Calculated properties

| Crystal | Symmetry | Theory | Result |
|---|---|---|---|
| Li3YMn2Zr2N6 | Cm | r²SCAN | shear modulus of elasticity 94 GPa; tensile modulus 230 GPa |
| BaGeO2 | Pbcm | r²SCAN | net spin moment 0.0 μB/atom |
| LaCu7O12 | Im-3 | r²SCAN+U | shear modulus of elasticity 92 GPa; tensile modulus 238 GPa |
| c-Zr3N4 | I-43d | AFQMC on cohesion (with the RPA's size correction) | AFQMC atomization energy per atom 7.16 eV per atom; fraction of the cohesive energy due to electron correlation 43 % |